Calculated properties

compound	theory	remark	work of separation [J/m²]
Pm-3m TmIn3(111) on top of P-3m1 ZrSe2(0001)	r2SCAN+rVV10	this method failed a lab check: work of separation	0.69